Simulation summary

| Formula | Space group | Case | Method | Remark | Surface energy γ [J/m2] |
|---|---|---|---|---|---|
| KAsF$_{6}$ | #12 | (001) facet, 8.4 Å film | r²SCAN | - | 0.06 |
| Mg4Au5Al | P4/mmm | (101) surface, 12.7 Å film | HSE06 | doubtful: it includes the strain energy of another functional's geometry | 1.11 |